DFT results

compound & symmetry & case & method & remark & result & observed \\
\hline
CuSeO4 & C2/c & at 300 K & r2SCAN meta-GGA & - & phononic part of the thermal conductivity 5.4 W m⁻¹ K⁻¹; lattice thermal conductivity without isotope scattering 5.5 W m⁻¹ K⁻¹; lattice thermal conductivity at a grain size of 100 nm 3.8 W m⁻¹ K⁻¹; lattice heat diffusivity 2.6 mm²/s; volumetric specific heat at constant volume 2.11 MJ/(m³ K); heat-capacity-weighted anharmonic phonon linewidth as a percentage of frequency 2.4 & - \\
rhombohedral F$_{12}$Hf$_{3}$ORb$_{2}$ & #166 & for T = 600 K & r2SCAN meta-GGA & - & lattice thermal conductivity along the a axis 1.0 W m⁻¹ K⁻¹; b-axis lattice thermal conductivity 1.0 W m⁻¹ K⁻¹; LTC along the c-axis 0.58 W m⁻¹ K⁻¹ & - \\
coesite (O$_{2}$Si) & #15 & for T = 600 K & r2SCAN meta-GGA & - & phononic part of the thermal conductivity 4.4 W m⁻¹ K⁻¹; lattice thermal conductivity without isotope scattering 4.4 W m⁻¹ K⁻¹; lattice thermal conductivity at a grain size of 100 nm 3.8 W m⁻¹ K⁻¹; lattice heat diffusivity 1.5 mm²/s; volumetric specific heat at constant volume 3.01 MJ/(m³ K); heat-capacity-weighted anharmonic phonon linewidth as a percentage of frequency 2.9 & - \\
hollandite BaO$_{12}$Ru$_{6}$ & #85 & for T = 300 K & r2SCAN meta-GGA & metallic, and in good metals electrons carry most of the heat; the lattice part leaves out scattering by electrons, so may be too high & lattice thermal conductivity along the a axis 3.9 W m⁻¹ K⁻¹; b-axis lattice thermal conductivity 3.9 W m⁻¹ K⁻¹; LTC along the c-axis 8.8 W m⁻¹ K⁻¹ & - \\
tetragonal CdGe$_{2}$MgP$_{4}$ & #82 & for T = 300 K & r2SCAN meta-GGA & - & lattice thermal conductivity along the a axis 14 W m⁻¹ K⁻¹; b-axis lattice thermal conductivity 14 W m⁻¹ K⁻¹; LTC along the c-axis 13 W m⁻¹ K⁻¹ & - \\
tetragonal Ag$_{2}$SiTe$_{4}$Zn & #82 & for T = 300 K & r2SCAN+rVV10 & - & lattice thermal conductivity along the a axis 1.1 W m⁻¹ K⁻¹; b-axis lattice thermal conductivity 1.1 W m⁻¹ K⁻¹; LTC along the c-axis 1.0 W m⁻¹ K⁻¹ & - \\
orthorhombic Au$_{2}$BaS$_{4}$Sn & #20 & for T = 300 K & r2SCAN+rVV10 & - & phononic part of the thermal conductivity 1.2 W m⁻¹ K⁻¹; lattice thermal conductivity without isotope scattering 1.2 W m⁻¹ K⁻¹; lattice thermal conductivity at a grain size of 100 nm 0.87 W m⁻¹ K⁻¹; lattice heat diffusivity 0.80 mm²/s; volumetric specific heat at constant volume 1.52 MJ/(m³ K); heat-capacity-weighted anharmonic phonon linewidth as a percentage of frequency 2.4 & - \\
Sr2InRh3O8 & R3m & at 300 K & r2SCAN meta-GGA & - & phononic part of the thermal conductivity 2.6 W m⁻¹ K⁻¹; lattice thermal conductivity without isotope scattering 2.6 W m⁻¹ K⁻¹; lattice thermal conductivity at a grain size of 100 nm 2.3 W m⁻¹ K⁻¹; lattice heat diffusivity 1.1 mm²/s; volumetric specific heat at constant volume 2.28 MJ/(m³ K); heat-capacity-weighted anharmonic phonon linewidth as a percentage of frequency 3.1 & - \\
trigonal At$_{2}$CLu$_{2}$ & #164 & for T = 300 K & r2SCAN+rVV10 & - & lattice thermal conductivity along the a axis 4.6 W m⁻¹ K⁻¹; b-axis lattice thermal conductivity 4.6 W m⁻¹ K⁻¹; LTC along the c-axis 0.78 W m⁻¹ K⁻¹ & - \\
β-BaO$_{14}$P$_{4}$V$_{2}$ & - & for T = 300 K & r2SCAN+U & - & phononic part of the thermal conductivity 3.3 W m⁻¹ K⁻¹; lattice thermal conductivity without isotope scattering 3.3 W m⁻¹ K⁻¹; lattice thermal conductivity at a grain size of 100 nm 2.5 W m⁻¹ K⁻¹; lattice heat diffusivity 1.7 mm²/s; volumetric specific heat at constant volume 1.96 MJ/(m³ K); heat-capacity-weighted anharmonic phonon linewidth as a percentage of frequency 1.6 & - \\
tetragonal PdSe & #84 & for T = 300 K & r2SCAN meta-GGA & - & phononic part of the thermal conductivity 9.4 W m⁻¹ K⁻¹; lattice thermal conductivity without isotope scattering 9.7 W m⁻¹ K⁻¹; lattice thermal conductivity at a grain size of 100 nm 4.6 W m⁻¹ K⁻¹; lattice heat diffusivity 4.8 mm²/s; volumetric specific heat at constant volume 1.95 MJ/(m³ K); heat-capacity-weighted anharmonic phonon linewidth as a percentage of frequency 0.63 & - \\
orthorhombic Ca$_{2}$GaO$_{5}$Rh & #36 & for T = 600 K & r2SCAN meta-GGA & - & phononic part of the thermal conductivity 3.5 W m⁻¹ K⁻¹; lattice thermal conductivity without isotope scattering 3.5 W m⁻¹ K⁻¹; lattice thermal conductivity at a grain size of 100 nm 3.1 W m⁻¹ K⁻¹; lattice heat diffusivity 1.1 mm²/s; volumetric specific heat at constant volume 3.30 MJ/(m³ K); heat-capacity-weighted anharmonic phonon linewidth as a percentage of frequency 4.5 & - \\
tetragonal GeO$_{4}$Ti & #119 & for T = 300 K & r2SCAN meta-GGA & - & lattice thermal conductivity along the a axis 24 W m⁻¹ K⁻¹; b-axis lattice thermal conductivity 24 W m⁻¹ K⁻¹; LTC along the c-axis 17 W m⁻¹ K⁻¹ & - \\
monoclinic FeO$_{6}$SbSr$_{2}$ & #14 & for T = 600 K & r2SCAN+U & - & lattice thermal conductivity along the a axis 1.9 W m⁻¹ K⁻¹; b-axis lattice thermal conductivity 1.9 W m⁻¹ K⁻¹; LTC along the c-axis 1.8 W m⁻¹ K⁻¹ & - \\
β-As$_{2}$Mg$_{3}$ & #164 & for T = 300 K & r2SCAN meta-GGA & - & phononic part of the thermal conductivity 2.0 W m⁻¹ K⁻¹; lattice thermal conductivity without isotope scattering 2.0 W m⁻¹ K⁻¹; lattice thermal conductivity at a grain size of 100 nm 1.6 W m⁻¹ K⁻¹; lattice heat diffusivity 1.1 mm²/s; volumetric specific heat at constant volume 1.81 MJ/(m³ K); heat-capacity-weighted anharmonic phonon linewidth as a percentage of frequency 4.7 & - \\
tetragonal La$_{4}$Ni$_{3}$O$_{8}$ & #139 & for T = 600 K & r2SCAN+U & - & phononic part of the thermal conductivity 2.7 W m⁻¹ K⁻¹; lattice thermal conductivity without isotope scattering 2.7 W m⁻¹ K⁻¹; lattice thermal conductivity at a grain size of 100 nm 2.4 W m⁻¹ K⁻¹; lattice heat diffusivity 0.95 mm²/s; volumetric specific heat at constant volume 2.86 MJ/(m³ K); heat-capacity-weighted anharmonic phonon linewidth as a percentage of frequency 6.8 & - \\
arsenopyrite-type AsFeSe & - & for T = 600 K & r2SCAN meta-GGA & - & phononic part of the thermal conductivity 12 W m⁻¹ K⁻¹; lattice thermal conductivity without isotope scattering 12 W m⁻¹ K⁻¹; lattice thermal conductivity at a grain size of 100 nm 8.4 W m⁻¹ K⁻¹; lattice heat diffusivity 4.7 mm²/s; volumetric specific heat at constant volume 2.57 MJ/(m³ K); heat-capacity-weighted anharmonic phonon linewidth as a percentage of frequency 0.60 & - \\
monoclinic BiO$_{6}$RuSr$_{2}$ & #14 & for T = 300 K & r2SCAN meta-GGA & - & lattice thermal conductivity along the a axis 1.4 W m⁻¹ K⁻¹; b-axis lattice thermal conductivity 1.4 W m⁻¹ K⁻¹; LTC along the c-axis 1.4 W m⁻¹ K⁻¹ & - \\
rhombohedral B$_{3}$Be$_{3}$F$_{4}$LiO$_{9}$Sr$_{3}$ & #160 & for T = 300 K & r2SCAN meta-GGA & - & phononic part of the thermal conductivity 1.8 W m⁻¹ K⁻¹; lattice thermal conductivity without isotope scattering 1.8 W m⁻¹ K⁻¹; lattice thermal conductivity at a grain size of 100 nm 1.6 W m⁻¹ K⁻¹; lattice heat diffusivity 0.75 mm²/s; volumetric specific heat at constant volume 2.36 MJ/(m³ K); heat-capacity-weighted anharmonic phonon linewidth as a percentage of frequency 2.8 & - \\
rhombohedral Ni$_{2}$O$_{6}$SrTe & #146 & for T = 300 K & r2SCAN+U & - & lattice thermal conductivity along the a axis 5.2 W m⁻¹ K⁻¹; b-axis lattice thermal conductivity 5.2 W m⁻¹ K⁻¹; LTC along the c-axis 4.0 W m⁻¹ K⁻¹ & - \\
triclinic NiO$_{8}$P$_{2}$SrZn & #2 & for T = 300 K & r2SCAN+U & - & lattice thermal conductivity along the a axis 3.3 W m⁻¹ K⁻¹; b-axis lattice thermal conductivity 2.5 W m⁻¹ K⁻¹; LTC along the c-axis 2.6 W m⁻¹ K⁻¹ & - \\
tetragonal O$_{4}$Pb$_{3}$ & - & for T = 300 K & r2SCAN meta-GGA & - & lattice thermal conductivity along the a axis 1.4 W m⁻¹ K⁻¹; b-axis lattice thermal conductivity 1.4 W m⁻¹ K⁻¹; LTC along the c-axis 2.1 W m⁻¹ K⁻¹ & - \\
monoclinic GeInS$_{3}$ & #12 & for T = 300 K & r2SCAN+rVV10 & - & lattice thermal conductivity along the a axis 1.1 W m⁻¹ K⁻¹; b-axis lattice thermal conductivity 5.8 W m⁻¹ K⁻¹; LTC along the c-axis 0.88 W m⁻¹ K⁻¹ & - \\
orthorhombic Hg$_{2}$MgS$_{3}$ & #36 & for T = 300 K & r2SCAN+rVV10 & - & phononic part of the thermal conductivity 0.65 W m⁻¹ K⁻¹; lattice thermal conductivity without isotope scattering 0.66 W m⁻¹ K⁻¹; lattice thermal conductivity at a grain size of 100 nm 0.51 W m⁻¹ K⁻¹; lattice heat diffusivity 0.42 mm²/s; volumetric specific heat at constant volume 1.55 MJ/(m³ K); heat-capacity-weighted anharmonic phonon linewidth as a percentage of frequency 5.6 & - \\
10H-CSi & #156 & for T = 300 K & r2SCAN meta-GGA & - & lattice thermal conductivity along the a axis 390 W m⁻¹ K⁻¹; b-axis lattice thermal conductivity 390 W m⁻¹ K⁻¹; LTC along the c-axis 260 W m⁻¹ K⁻¹ & CSi (6H, P63mc): thermal conductivity = 4.9 W/(cm K) (single crystal, in the basal plane, 300 K, n-type, N impurity 1e17 per cm3, longitudinal heat flow), thermal conductivity = 273 W/(m K) (single crystal, along c, 300 K, semi-insulating) \\
Ba2InO3Cl & P4/nmm & at 300 K & r2SCAN meta-GGA & - & phononic part of the thermal conductivity 2.1 W m⁻¹ K⁻¹; lattice thermal conductivity without isotope scattering 2.1 W m⁻¹ K⁻¹; lattice thermal conductivity at a grain size of 100 nm 1.7 W m⁻¹ K⁻¹; lattice heat diffusivity 1.1 mm²/s; volumetric specific heat at constant volume 1.91 MJ/(m³ K); heat-capacity-weighted anharmonic phonon linewidth as a percentage of frequency 5.4 & - \\
monoclinic Ba$_{6}$SeTe$_{5}$ & #12 & for T = 300 K & r2SCAN+rVV10 & - & phononic part of the thermal conductivity 4.8 W m⁻¹ K⁻¹; lattice thermal conductivity without isotope scattering 4.8 W m⁻¹ K⁻¹; lattice thermal conductivity at a grain size of 100 nm 3.3 W m⁻¹ K⁻¹; lattice heat diffusivity 4.9 mm²/s; volumetric specific heat at constant volume 0.97 MJ/(m³ K); heat-capacity-weighted anharmonic phonon linewidth as a percentage of frequency 0.98 & - \\
FeMgO$_{4}$Si olivine & - & for T = 600 K & r2SCAN+U & - & phononic part of the thermal conductivity 3.5 W m⁻¹ K⁻¹; lattice thermal conductivity without isotope scattering 3.5 W m⁻¹ K⁻¹; lattice thermal conductivity at a grain size of 100 nm 2.9 W m⁻¹ K⁻¹; lattice heat diffusivity 0.99 mm²/s; volumetric specific heat at constant volume 3.48 MJ/(m³ K); heat-capacity-weighted anharmonic phonon linewidth as a percentage of frequency 4.4 & - \\
monoclinic O$_{14}$P$_{4}$Sn$_{3}$ & #14 & for T = 600 K & r2SCAN meta-GGA & - & lattice thermal conductivity along the a axis 0.93 W m⁻¹ K⁻¹; b-axis lattice thermal conductivity 0.85 W m⁻¹ K⁻¹; LTC along the c-axis 0.95 W m⁻¹ K⁻¹ & - \\
In2AlAs3 & I-4m2 & at 600 K & r2SCAN+rVV10 & - & phononic part of the thermal conductivity 7.6 W m⁻¹ K⁻¹; lattice thermal conductivity without isotope scattering 7.6 W m⁻¹ K⁻¹; lattice thermal conductivity at a grain size of 100 nm 3.7 W m⁻¹ K⁻¹; lattice heat diffusivity 4.9 mm²/s; volumetric specific heat at constant volume 1.55 MJ/(m³ K); heat-capacity-weighted anharmonic phonon linewidth as a percentage of frequency 1.6 & - \\
monoclinic GeHfO$_{5}$Sr & #15 & for T = 300 K & r2SCAN meta-GGA & - & phononic part of the thermal conductivity 2.4 W m⁻¹ K⁻¹; lattice thermal conductivity without isotope scattering 2.4 W m⁻¹ K⁻¹; lattice thermal conductivity at a grain size of 100 nm 2.1 W m⁻¹ K⁻¹; lattice heat diffusivity 1.1 mm²/s; volumetric specific heat at constant volume 2.28 MJ/(m³ K); heat-capacity-weighted anharmonic phonon linewidth as a percentage of frequency 3.4 & - \\
LaRhO3 & Pnma & at 300 K & r2SCAN meta-GGA & - & lattice thermal conductivity along the a axis 6.2 W m⁻¹ K⁻¹; b-axis lattice thermal conductivity 5.9 W m⁻¹ K⁻¹; LTC along the c-axis 6.4 W m⁻¹ K⁻¹ & thermal conductivity = 1.5 W/(m K) (GdFeO3 type, polycrystal, 300 K) \\